DFT results

When Tm2O3 in Ia-3 is calculated with r²SCAN, the electrons per atom (filled shells, Tm 5d) is 1.2, the band centre from the valence band top (filled shells, Tm 5d) is -2.08 eV, the electrons per atom (filled shells, O 2p) is 4.9 and the band centre from the valence band top (filled shells, O 2p) is -1.48 eV.

When Mg2In9Sn in P4/mmm is calculated with r²SCAN, the electrons per atom (filled shells, In 5s) is 1.3, the band centre from the Fermi level (filled shells, In 5s) is -4.77 eV, the electrons per atom (filled shells, In 5p) is 2.0, the band centre from the Fermi level (filled shells, In 5p) is -3.53 eV, the electrons per atom (filled shells, Sn 5s) is 1.6 and the band centre from the Fermi level (filled shells, Sn 5s) is -6.38 eV.

We ran r²SCAN on Pd5Al2 in Pnma and found that its electrons per atom (filled shells, Pd 4d) is 9.4, its band centre from the Fermi level (filled shells, Pd 4d) is -3.12 eV, its electrons per atom (filled shells, Al 3p) is 1.9 and its band centre from the Fermi level (filled shells, Al 3p) is -4.02 eV.

We ran r²SCAN on monoclinic NbMg2N3 in C2/c and found that its electrons per atom (filled shells, Nb 4d) is 3.0, its band centre from the valence band top (filled shells, Nb 4d) is -3.67 eV, its electrons per atom (filled shells, N 2p) is 4.5 and its band centre from the valence band top (filled shells, N 2p) is -2.56 eV.

When triclinic C11H6AgNO4 in P-1 is calculated with r2SCAN+rVV10, the electrons per atom (filled shells, N 2p) is 3.4, the band centre from the valence band top (filled shells, N 2p) is -4.42 eV, the electrons per atom (filled shells, H 1s) is 0.6 and the band centre from the valence band top (filled shells, H 1s) is -6.14 eV.

When C10H13NO5Rh in P-1 is calculated with r2SCAN+rVV10, the electrons per atom (filled shells, C 2p) is 2.6, the band centre from the valence band top (filled shells, C 2p) is -6.21 eV, the electrons per atom (filled shells, O 2p) is 4.7 and the band centre from the valence band top (filled shells, O 2p) is -5.31 eV.

When tetragonal Ga2CuPtY in P4/nmm is calculated with r²SCAN, the electrons per atom (filled shells, Y 4d) is 1.9, the band centre from the Fermi level (filled shells, Y 4d) is -2.57 eV, the electrons per atom (filled shells, Pt 5d) is 9.0, the band centre from the Fermi level (filled shells, Pt 5d) is -3.82 eV, the electrons per atom (filled shells, Cu 3d) is 9.7 and the band centre from the Fermi level (filled shells, Cu 3d) is -3.29 eV.

We ran r²SCAN on rhombohedral Zn7Cu2Zr3 in R-3m and found that its electrons per atom (filled shells, Zr 4d) is 3.5, its band centre from the Fermi level (filled shells, Zr 4d) is -1.67 eV, its electrons per atom (filled shells, Cu 3d) is 9.8, its band centre from the Fermi level (filled shells, Cu 3d) is -3.28 eV, its electrons per atom (filled shells, Zn 3d) is 9.9 and its band centre from the Fermi level (filled shells, Zn 3d) is -7.44 eV.